compound  symmetry  case  theory  remark  result
tetragonal GaMn2Ta  P4/mmm, no. 123  -  PBEsol+DMFT  -  largest long-lived d-shell local moment in the paramagnetic state 1.220 μB; max. d-shell μ_inst 2.253 μB
ZnTi2N MAX phase  -  C on the N site, substitution level 1/8  GGA-PBEsol  -  N(E) within ~0.4 eV of E_F 0.555 states/eV per atom
orthorhombic Lu6AsS4  Cmcm, no. 63  -  PET-OMAD-S (machine-learned potential)  -  formation enthalpy -1.62 eV/atom
monoclinic GaIn6P5As2  Cm, no. 8  neutral As-on-P antisite defect (site 4 of 5), vs. pure elements, 42 atoms/cell  rMS-RPBEl  doubtful: it includes the strain energy of another functional's geometry  defect formation energy 0.08 eV
ZrPdGe  Pnma  -  HSEsol  -  calculated ε(lowest unoccupied) − ε(highest occupied) 0.000 eV
monoclinic La8AsP2NS3  C2/m, no. 12  -  PET-OMat-S (machine-learned potential)  -  bulk modulus 68 GPa
tetragonal Sn2NiAuBa  P4/nmm, no. 129  -  SCAN+rVV10  doubtful: it includes the strain energy of another functional's geometry  formation enthalpy -0.58 eV/atom
Ca2NiCu  R3m  (11-20) surface, 6.1 Å film  HSE06  -  N(E) within ~0.2 eV of E_F 0.481 states/eV per atom